* praseodymium iridium silicide PrIrSi (P4/nmm): PBEsol transverse acoustic velocity v_T in polycrystalline form 2.268 km/s, θ_D^el 280.6 K
* HfSn2S5Se (Cm), -3% uniaxial strain along [001]: r2SCANh theoretical direct band gap 1.772 eV
* CsMgInBr2Cl4 (C2): r2SCAN average of the 6 shortest interatomic distances from the Mg site 2.572 Å
* scandium tungsten oxide ScWO4 (Cmmm): PBEsol polycrystalline shear modulus in the Voigt-Reuss-Hill approximation 88.59 GPa, E_Hill 233.6 GPa, ν_VRH 0.318, longitudinal sound speed in the polycrystalline material 6.866 km/s, transverse acoustic velocity v_T in polycrystalline form 3.545 km/s, θ_D^el 523.6 K
* hafnium zirconium titanium nitride HfZrTi2N4 (Pmm2): PBEsol room-temperature resistivity 17.4 μΩ-cm
* Ba2Te2SeS (P1): PBEsol polycrystalline shear modulus in the Voigt-Reuss-Hill approximation 7.96 GPa, E_Hill 21.87 GPa, frequency of the highest optical mode at Γ in the computed cell 245.5 cm^-1, ν_VRH 0.374, longitudinal sound speed in the polycrystalline material 2.792 km/s, transverse acoustic velocity v_T in polycrystalline form 1.254 km/s
* SrCuTeF (P4/nmm), -1.2% uniaxial strain along [100]: CHGNet 0.3.0 (machine-learned potential) total energy per atom referenced to zero strain 0.399 meV per atom, axial stress under uniaxial loading (tensile positive) -0.502 GPa
* MgInAlSe4 (I-4), +1.5% biaxial strain in the (110) plane, other dimensions held: r2SCAN total energy per atom referenced to zero strain 3.071 meV per atom, mean in-plane stress (negative in compression) 1.162 GPa